Simulation summary

With r²SCAN, we obtain for a Ga atom (bonded to 4 O; 3.56 Å from the defect) at an O vacancy (charge +2; the missing O was bonded to 1 In and 3 Zn; nearest metals In at 2.2 Å, Zn at 2.3 Å, Zn at 2.4 Å, Zn at 2.5 Å and Ga at 3.6 Å) in amorphous InGaZnO4 of low density (5.24 g/cm³) (remark: such values missed their lab check; a learned potential made the glass; includes a lasting rearrangement of the glass) a NQCC C_Q for Ga-71 of 17.0 MHz and a η_Q of 0.60.